AlTi2O4 in I-4 | HSE06 | computed minimum direct band gap: 1.14 eV
InBaRbBr₆ in P3̄1c, No. 163 | r²SCAN+rVV10 | formation energy: -1.69 eV per atom